crystal & space group & system & method & remark & result \\
\hline
tetragonal Y$_3$Au$_2$Zn & P4/mmm, no. 123 & - & PET-MAD-S 1.6 (machine-learned potential) & - & formation energy -0.75 eV/atom \\
tetragonal In$_2$GeTe & I-42d, no. 122 & +0.8% biaxial strain in the (001) plane & mBJ & - & computed band gap 0.44 eV \\
tetragonal Ca$_3$SnS$_4$ & P4/mmm, no. 123 & - & GGA-PBEsol & doubtful: the gap is so narrow that the bands may be inverted & mean electron effective mass 0.09 m_e \\
monoclinic RuGe$_2$ & C2/m, no. 12 & +0.5% uniaxial strain along [100] & HSE06 & doubtful & computed smallest direct gap 0.571 eV \\